Simulation summary

formula, space group, theory, inverse range of the dielectric screening [Å⁻¹]
monoclinic Cd2SbBr2, P2_1/c, a fit to the RPA's screening (on r²SCAN's bands), 1.14
ilmenite-type magnesium metasilicate, -, a fit to the RPA's screening (on r²SCAN's bands), 1.53
triclinic Mo2W8V2O35, P-1, a fit to the RPA's screening (on r²SCAN's bands), 1.28
monoclinic magnesium metastannate, P2_1/c, a fit to the RPA's screening (on r²SCAN's bands), 1.43
monoclinic Ga4As2O9, P2/m, a fit to the RPA's screening (on r²SCAN's bands), 1.36
Si3CO4, C2/c, a fit to the RPA's screening (on r²SCAN's bands), 1.33
rhombohedral carbon dioxide, R-3m, a fit to the RPA's screening (on r²SCAN's bands), 1.42
orthorhombic BeZnO2, Pmc2_1, a fit to the RPA's screening (on r²SCAN's bands), 1.48
monoclinic dialuminum tritelluride, Cc, a fit to the RPA's screening (on r²SCAN's bands), 1.14
monoclinic GaMg2Sr2LiN4, C2/m, a fit to the RPA's screening (on r²SCAN's bands), 1.32
tetragonal Zn4GeTe5, I-4, a fit to the RPA's screening (on r²SCAN's bands), 1.15
K2HfGeO5, Cmcm, a fit to the RPA's screening (on r²SCAN's bands), 1.39
rhombohedral sodium metagallate, R-3m, a fit to the RPA's screening (on r²SCAN's bands), 1.44
Ca2WTeO8, P2, a fit to the RPA's screening (on r²SCAN's bands), 1.41
ZnGa2GeAsP3, Cmc21, a fit to the RPA's screening (on r²SCAN's bands), 1.23
monoclinic AgTeO3, P2_1/m, a fit to the RPA's screening (on r²SCAN's bands), 1.38